Computed values

| compound | system | method | calculated energy band gap [eV] |
|---|---|---|---|
| stannite Ag2CdSnS4 | on the lattice of Ag2ZnSnS4 | LAK | 1.10 |